Simulation summary

Bi2O2Se (C2/c), (100) surface, 12.4 Å film
functional: DFT-HSE06
surface energy γ: 0.12 J/m2

Hf4BN2 (Cmcm), S substituting for N, 1 in 12
functional: DFT (LDA)
DOS within ~0.4 eV of EF: 0.394 states/eV per atom

K2Pd3Te4 (Fmmm), (001) surface, 6.7 Å film
functional: HSEsol
E_vac − E_CBM: 2.69 eV

MgLa2P2 (P4/mbm, no. 127)
functional: optB86b-vdW
DOS within ~0.2 eV of EF: 0.211 states/eV per atom

lithium hexachloroiridate(IV) (Li2IrCl6) (R-3, no. 148), S_{Cl} center, with 4.17% sulfur
functional: r²SCAN+rVV10
remark: doubtful
DOS within ~0.4 eV of EF: 0.367 states/eV per atom
spin polarization near EF: -51.58 %
net μ_spin per cell: 1 μB
maximum local spin moment: 0.646 μB

silver aluminum ditelluride (AgAlTe2), (010) film, film thickness ~9 Å, {110}-oriented with respect to the parent cubic axes, Se in place of the outermost Te
functional: TM
ionisation energy: 5.41 eV

MnRuFeAl (R3m, no. 160)
functional: TASK
DOS within ~0.4 eV of EF: 0.743 states/eV per atom
spin polarization near EF: -42.53 %
maximum local spin moment: 3.745 μB

SrZnCdGa2 (C2)
functional: DFT-PBEsol
DOS within ~0.4 eV of EF: 0.347 states/eV per atom

(010) ScInGa2N4 surface (C2/m, no. 12), film thickness 6.3 Å
functional: DFT-r2SCAN
ionisation energy: 4.47 eV

chalcopyrite CuBSe2 (I-42d)
functional: WC
remark: doubtful: it includes the strain energy of another functional's geometry
heat of formation: -0.13 eV per atom

MgCuS2 (P3m1, no. 156)
functional: DFT-r2SCAN
cell parameter a: 3.810 Å
lattice parameter c: 6.353 Å
crystal density: 3.159 g cm⁻³
nearest-neighbor distance averaged over all atoms: 2.320 Å
minimum nearest-neighbour distance: 2.300 Å

Ir2Ni5Ga (Fmmm), (110) surface, 6.3 Å film
functional: DFT-PBEsol
surface energy γ: 2.14 J/m2